Calculated properties

VCr₂MgB₄ (space group Pmmm)
functional: DFT-LDA
remark: doubtful: it includes the strain energy of another functional's geometry
E_f: -0.51 eV atom⁻¹